Simulation summary

Compound	Symmetry	System	Theory	Remark	Lowest diagonal component of the elastic dipole tensor in its principal axes, for charge state +2 and a Fermi level at the valence band edge (positive if it swells the crystal) [eV]	Elastic dipole P_mid (intermediate eigenvalue, positive for outward expansion of the crystal), charge +2, E_F = VBM [eV]	Largest principal elastic dipole component, q = +2, Fermi level referenced to and set at the VBM (positive sign for lattice dilation) [eV]
HfSiO₄	I4₁/amd, No. 141	complex of S substituting for O and an O monovacancy, in the energetically most favorable arrangement on its migration route	DFT (PBEsol)	not checked against measurements	2.9	11.8	19.2